DFT results

Within r2SCAN with HSE06 band edges, the point defect V_S in cubic ordered Mg0.75Zn0.25S (space group P-43m) is found to have a free-to-bound emission linewidth at room temperature (hole capture in charge state +1) of 0.63 eV.
The point defect Cl_i in trigonal DyAl3Cl12 (space group P3112) (at the chemical potential limit most favorable to the defect) was studied in r2SCAN+rVV10 with HSE06 band edges, where its defect formation energy at mid-gap equals 0.41 eV.
Within DFT-r2SCAN, a dilute solid solution of selenium in B2 NiAl (remark: it replaces Al) is found to have a solution energy at the solubility limit of 2.58 eV and a ΔV of 4.6 Å³ per solute atom.
The point defect V_Mn⁰ in tetragonal LuMn4Al8 (space group I4/mmm) (Mn-rich regime) was studied in DFT-r2SCAN, where its defect formation enthalpy ΔHf equals 1.9 eV.
The point defect As_i in orthorhombic SbAsSe3 (space group Pnma) was studied in r2SCAN+rVV10 with HSE06 band edges (remark: further charges may be stable), where its (+/3+) defect level above the top of the valence band equals 0.80 eV and its (+/3+) defect level below the bottom of the conduction band equals 0.13 eV.
Within r2SCAN+rVV10, a substitutionally disordered alloy of AlAs0.109Sb0.891 (space group F-43m) is found to have an atomic volume of 28 Å^3/atom.
Within r2SCAN+rVV10, triclinic Hg(AsF6)Br (space group P1) is found to have a ΔEf of -1.9 eV atom⁻¹.
The point defect C_Sb in rhombohedral HgGa4Sb4Te (space group R3m) (3a site at (0, 0, 0.85)) was studied in DD-RSH-CAM, where its acceptor ionization energy (-/0) equals 0.02 eV and its (-/0) defect level below the bottom of the conduction band equals 0.66 eV.
the triclinic CuPO3F(011) surface (space group P-1) (outermost layer F, subsurface O, from the bulk band edges) was studied in DFT-r2SCAN, where its ionisation energy equals 7.5 eV.
Within DFT-HSE06, the point defect V_Ag in tetragonal BaAg2O2 (space group I41/amd) is found to have a (0/+) defect level above the top of the valence band of 0.24 eV, a donor ionization energy (0/+) of 2.82 eV, an acceptor ionization energy (-/0) of 0.40 eV and a (-/0) defect level below the bottom of the conduction band of 2.66 eV.
Within r2SCAN+U, monoclinic Mo4O11 (space group Pc) is found to have a net magnetization of 0.0 μB per atom.
Ag on La's site in La3AgSiSe7 (space group P63) was studied in r2SCAN with HSE06 band edges, where its (2-/-) defect level above the top of the valence band equals 0.96 eV and its (2-/-) defect level below the bottom of the conduction band equals 1.40 eV.